crystal	system	functional	remark	energy barrier measured from the isolated adsorbed reactants [eV]
ε-TaN(10-11) surface reaction Ta(CH$_{3}$O)$_{4}$(NH)(ad) + H(ad) → Ta(CH$_{3}$O)$_{3}$(NH)(ad) + CH$_{3}$OH(ad) (N termination)	-	RPBE//rev-vdW-DF2	only an estimate, as no saddle converged	0.81
*CH$_{2}$C(O)O + *O → *CHC(O)O + *OH on Rh(100)	-	RPBE//rev-vdW-DF2	-	1.31
reaction Ir(Me-amd)(CO)2* + O* → Ir(CO)2* + CH3NC(CH3)(O)NCH3* on Ir(111) precovered with 7.4 O per nm²	1.61 nm² cell, Me-amd: N,N'-dimethylacetamidinate	optB88-vdW//rev-vdW-DF2	the same calculation in rev-vdW-DF2 missed its lab check on clean surfaces' barriers; the barrier may be too high, as the path starts above the reactants' lowest state; a lower path may have been missed; only an estimate, as no saddle converged	2.11
the reaction NiCp(NO)* + H* → Ni(NO)* + CpH* on Al-terminated Ni2Al3(10-11)	-	RPBE//rev-vdW-DF2	probably too high; only an estimate, as no saddle converged	2.36
Al(CH$_{3}$)$_{2}$* + CuCl* → Al(CH$_{3}$)$_{2}$Cl* + Cu* on Al/Cu-terminated η2-CuAl(001) (b < c < a setting)	-	RPBE//rev-vdW-DF2	-	0.28
reaction MoCp(CO)2(NO)* + O* → Mo(CO)2(NO)* + cyclo[CH(O)CHCHCHCH]* on Mo(110) precovered with 11.4 O per nm²	A = 1.75 nm²	rev-vdW-DF2	this method missed its lab check on clean surfaces' barriers; the layer rearranges into a higher form than its reference, and a lower one may exist; the layer rearranges into a lower form than its reference; the layer has a lower arrangement that the search missed; the path's real top is probably higher; only an estimate, as no saddle converged	4.19
AlH(CH₃)₂Cl* + RuCl₃* → Al(CH₃)₂Cl* + RuHCl₃* step on the (110) surface of RuAl with mixed Al/Ru termination	-	r2SCAN+rVV10//rev-vdW-DF2	the same calculation in rev-vdW-DF2 missed its lab check; an earlier saddle may be higher; the slab's lower magnetic state isn't used; the top lies below the separated reactants or products	-0.13
the reaction NiCl2* + Si* → NiCl* + SiCl* on Ni/Si-terminated NiSi(010) (axes b < a < c)	-	rev-vdW-DF2	this method missed its lab check; the barrier may be too low, as DFT didn't follow the whole path	0.34
surface step MoCl$_{4}$* + Si* ⟶ MoCl$_{3}$* + SiCl* on Mo$_{5}$Si$_{3}$(110) terminated by Si	-	rev-vdW-DF2	this method missed its lab check; a bond is so stretched that an adsorbate may be little more than its pieces; the barrier may be far too high, as the path may not begin at the reactant's lowest pose; the path may not begin at the reactant's pose	0.79
the reaction ZrF4* + SiI3* → ZrF3* + SiFI3* on Si-terminated ZrSi2(021) (axes c < a < b)	-	optB88-vdW//rev-vdW-DF2	the same calculation in rev-vdW-DF2 missed its lab check; further bonds break past the saddle	0.90
reaction AlH$_{3}$I(a) + Cu(a) → AlH$_{2}$I(a) + CuH(a) on Al/Cu-terminated (101) θ-CuAl$_{2}$	-	RPBE//rev-vdW-DF2	-	0.37
the reaction Ni(tmeda)Cl2* + Al(C2H5)2* → Ni(tmeda)Cl* + Al(C2H5)2Cl* on Al-terminated NiAl(100)	tmeda: tetramethylethylenediamine	rev-vdW-DF2	this method missed its lab check; further bonds break past the saddle	0.30